BaCoGe in Cmme was studied in r2SCAN+rVV10, where its exfoliation energy per unit area equals 40.9 meV/Å², its E<sub>exfoliation</sub> equals 115 meV/atom, its monolayer density of states at the Fermi level equals 1.06 per eV per atom, its work function of the layer equals 2.61 eV and its layer thickness between outermost atomic planes equals 5.44 angstrom.
Within DD-RSH-CAM, a Li-for-Zn substitution in Zn<sub>2</sub>SnSiAs<sub>4</sub> in I-4 (2c lattice site at (0, 0.5, 0.25) in reduced coordinates) is found to have an acceptor level (0/-) above E<sub>v</sub> of 0.02 eV and an acceptor level (0/-) below E<sub>c</sub> of 1.47 eV.